DFT results

orthorhombic PbSnS$_2$ [Pmn2$_1$, #31] by r²SCAN+rVV10 -> mass per unit volume 6.38 g/cm^3, decomposition energy ΔE$_d$ (compound minus competing phases) 13 meV atom⁻¹, atomization energy per atom 3.77 eV atom⁻¹ [lab value: PbSnS2 (teallite, Pnma): density = 6.36 g/cm³ (measured specific gravity)]
tetragonal Li$_2$CoS$_2$ [I$\bar{4}$m2, #119] by r²SCAN+rVV10 -> mass per unit volume 2.78 g/cm^3, decomposition energy ΔE$_d$ (compound minus competing phases) 178 meV atom⁻¹, atomization energy per atom 3.80 eV atom⁻¹
orthorhombic Rb$_2$WAs$_2$ [Ibam, #72] by DFT (r2SCAN) -> mass per unit volume 5.06 g/cm^3, decomposition energy ΔE$_d$ (compound minus competing phases) 57 meV atom⁻¹, atomization energy per atom 3.44 eV atom⁻¹
tetragonal PdTeI [P4$_2$/mmc, #131] by r²SCAN+rVV10 -> mass per unit volume 6.81 g/cm^3, decomposition energy ΔE$_d$ (compound minus competing phases) -36 meV atom⁻¹, atomization energy per atom 3.15 eV atom⁻¹, N(E$_F$) 0.31 per eV per atom
tetragonal Rb$_2$NaLiTe$_2$ [P4/nmm, #129] by r²SCAN+rVV10 -> mass per unit volume 3.69 g/cm^3, decomposition energy ΔE$_d$ (compound minus competing phases) 3 meV atom⁻¹, atomization energy per atom 2.80 eV atom⁻¹
tetragonal NiO [P4$_2$/mmc, #131] by DFT-PBE -> mass per unit volume 6.18 g/cm^3, decomposition energy ΔE$_d$ (compound minus competing phases) -130 meV atom⁻¹, atomization energy per atom 4.78 eV atom⁻¹, N(E$_F$) 0.45 per eV per atom [lab value: NiO (Fm-3m): density = 6.8 g/cm³ (theoretical density), cohesive energy = 915 kJ/mol (heats of formation)]
Cs2Co2O3(O2) [P21/c] by r²SCAN+U -> mass per unit volume 4.81 g/cm^3, decomposition energy ΔE$_d$ (compound minus competing phases) 60 meV atom⁻¹
Heusler ScCu$_2$In by DFT (r2SCAN) -> mass per unit volume 7.40 g/cm^3, decomposition energy ΔE$_d$ (compound minus competing phases) 7 meV atom⁻¹, atomization energy per atom 3.91 eV atom⁻¹, N(E$_F$) 0.36 per eV per atom
monoclinic LiBeSi$_3$N$_5$ [Cm, #8] by DFT (r2SCAN) -> mass per unit volume 3.13 g/cm^3, atomization energy per atom 5.60 eV atom⁻¹
cubic K$_3$ScF$_6$ by r²SCAN+rVV10 -> mass per unit volume 2.61 g/cm^3, decomposition energy ΔE$_d$ (compound minus competing phases) 53 meV atom⁻¹, atomization energy per atom 4.78 eV atom⁻¹
KSbO3-type Bi$_3$Cr$_3$O$_{11}$ by r²SCAN+U -> mass per unit volume 8.27 g/cm^3, decomposition energy ΔE$_d$ (compound minus competing phases) 74 meV atom⁻¹, N(E$_F$) 0.25 per eV per atom
rhombohedral Mn(AsF$_6$)$_2$ [R$\bar{3}$, #148] by r²SCAN+U -> mass per unit volume 3.65 g/cm^3
cubic FeCo$_2$Be [Fm$\bar{3}$m, #225] by DFT-PBEsol -> mass per unit volume 7.78 g/cm^3, N(E$_F$) 0.62 per eV per atom
hexagonal Na$_6$CaSe$_4$ [P6$_3$mc, #186] by r²SCAN+rVV10 -> mass per unit volume 2.79 g/cm^3, decomposition energy ΔE$_d$ (compound minus competing phases) 102 meV atom⁻¹, atomization energy per atom 3.15 eV atom⁻¹
cubic Fe$_3$Co$_3$Ga$_2$ [Im$\bar{3}$m, #229] by DFT-PBE -> mass per unit volume 8.42 g/cm^3, decomposition energy ΔE$_d$ (compound minus competing phases) 114 meV atom⁻¹, atomization energy per atom 4.47 eV atom⁻¹, N(E$_F$) 0.94 per eV per atom
rhombohedral Li$_2$Ca$_5$ [R$\bar{3}$m, #166] by r²SCAN+rVV10 -> mass per unit volume 1.35 g/cm^3, atomization energy per atom 1.96 eV atom⁻¹, N(E$_F$) 0.855 per eV per atom
tetragonal Mn$_2$Zr$_6$N$_7$ [P4/mmm, #123] by DFT (r2SCAN) -> mass per unit volume 6.76 g/cm^3, atomization energy per atom 6.50 eV atom⁻¹, N(E$_F$) 0.31 per eV per atom
monoclinic Li$_7$V$_2$O$_2$Br$_9$ [C2/m, #12] by r²SCAN+U+rVV10 -> mass per unit volume 3.85 g/cm^3, decomposition energy ΔE$_d$ (compound minus competing phases) 81 meV atom⁻¹
tetragonal SrVN$_2$ [P4/nmm, #129], no spin by DFT (r2SCAN) -> mass per unit volume 5.06 g/cm^3, atomization energy per atom 5.21 eV atom⁻¹, N(E$_F$) 0.77 per eV per atom
hexagonal PdBi [P6/mmm, #191] by DFT-PBE -> mass per unit volume 11.00 g/cm^3, decomposition energy ΔE$_d$ (compound minus competing phases) 127 meV atom⁻¹, atomization energy per atom 3.30 eV atom⁻¹, N(E$_F$) 0.58 per eV per atom [lab value: PdBi (sobolevskite, P63/mmc): density = 11.88 g/cm³ (X-ray density)]
CsNa2Sb [Fm-3m] by r²SCAN+rVV10 -> mass per unit volume 3.90 g/cm^3, decomposition energy ΔE$_d$ (compound minus competing phases) 35 meV atom⁻¹, atomization energy per atom 1.99 eV atom⁻¹
tetragonal LiSc$_2$Si$_2$ [P4/mbm, #127] by DFT (r2SCAN) -> mass per unit volume 2.81 g/cm^3, decomposition energy ΔE$_d$ (compound minus competing phases) 61 meV atom⁻¹, atomization energy per atom 4.44 eV atom⁻¹, N(E$_F$) 0.63 per eV per atom
tetragonal VOBr [I4/m, #87] by DFT-PBE -> mass per unit volume 4.65 g/cm^3, decomposition energy ΔE$_d$ (compound minus competing phases) 81 meV atom⁻¹, atomization energy per atom 4.88 eV atom⁻¹, N(E$_F$) 0.30 per eV per atom [lab value: VOBr (Pmmn): density = 4.53 g/cm³ (X-ray density)]
ZrFeSb [Pnma] by DFT (r2SCAN) -> mass per unit volume 8.01 g/cm^3, decomposition energy ΔE$_d$ (compound minus competing phases) 115 meV atom⁻¹, atomization energy per atom 4.73 eV atom⁻¹, N(E$_F$) 0.26 per eV per atom